With r²SCAN+rVV10, we obtain for a top Al atom (originally bonded to 3 F and 3 O) carrying 1 hfac (the surface has 1 F fewer) on fluorinated α-Al2O3(0001), with 10.2 F per nm² (in a rebuilt form of the surface, 1.37 nm² cell) (remark: the surface has many rebuilt forms, and lower ones may exist) an Al atom outward displacement of 0.04 Å.